Calculated properties

Ti3TaWC5 (R3m), neutral C vacancy (site 2 of 5), supercell size: 40 atoms by PBEsol → density of states within about 0.4 eV of the Fermi level 0.302 states/eV per atom